Computed values

* RuAu$_{3}$Al$_{4}$ [P4/mmm, No. 123]: MACE-MPA-0 (machine-learned potential) G$_{H}$ 22.63 GPa, isotropic Young's modulus in the Voigt–Reuss–Hill (VRH) scheme 64.55 GPa, elastic constant C$_{11}$ 200.5 GPa, elastic constant C$_{12}$ 91.59 GPa, elastic constant C$_{13}$ 142.3 GPa, elastic constant C$_{33}$ 157.4 GPa
* LuIn$_{2}$ [P6/mmm, No. 191]: MACE-MPA-0 (machine-learned potential) G$_{H}$ 21.83 GPa, isotropic Young's modulus in the Voigt–Reuss–Hill (VRH) scheme 57.57 GPa, elastic constant C$_{11}$ 84.95 GPa, elastic constant C$_{12}$ 61.08 GPa, elastic constant C$_{13}$ 30.29 GPa, elastic constant C$_{33}$ 73.86 GPa